DFT results

- monoclinic gallium oxide, carbon atom occupying an oxygen lattice site, three-coordinate oxygen site adjoining two Ga-centered tetrahedra, defect charge +4, carbon displaced on relaxation, akin to a vacancy-interstitial complex: DFT-HSE06 (remark: rough, as an atom is too loosely held to be harmonic) C–O bond-stretching force constant (closest O atom among the neighbours of C and of its original site) 53.4 eV/Å², C–O stretching force constant for the 2nd nearest O atom among the neighbors of C and of its initial site 25.2 eV/Å², C–Ga bond-stretching force constant (closest Ga atom among the neighbours of C and of its original site) 9.3 eV/Å², C–Ga stretching force constant for the 2nd nearest Ga atom among the neighbors of C and of its initial site 4.6 eV/Å², C–Ga bond-stretching force constant (3rd closest Ga atom among the neighbours of C and of its original site) 0.3 eV/Å²